{"formula": "PbFCl-type EuOCl", "sg": "P4/nmm", "xc": "DFT (r2SCAN)", "elongation of the Wulff polyhedron": 1, "particle flatness (Wulff model)": 4.26, "surface area fraction of the dominant form on the equilibrium crystal shape [%]": 67, "⟨γ⟩_Wulff [J/m²]": 0.38, "nanoparticle formation energy (size 5 nm) [eV/atom]": -2.817, "Wulff crystal sphericity": 0.66}